Calculations on Hf-site Sr (Sr_Hf) in monoclinic hafnia (P2₁/c) (charge -1, spin 1/2, about C1 symmetry, nucleus: Hf with 7 O at 1.97 to 2.30 Å, 2.09 Å from the atom with the most spin) with hybrid DFT (HSE06) (remark: this charge is never the stable one) yield a Voronoi spin population of the atom of -0.012 electrons, a site-projected net spin of s character (PAW sphere) of -0.001 electrons and a d contribution to the site's PAW-sphere spin magnetisation of -0.012 electrons.